Simulation summary

MACE-MPA-0 (machine-learned potential) gives ZnLi₂GeO₄ (C2/m) a bulk modulus of 109 GPa.